PdSrSb, thin (11-20)-oriented layer, ca. 9 Å thick, in the ordered crystal's own setting, outermost Sb sites occupied by As by BLYP → work function φ 3.01 eV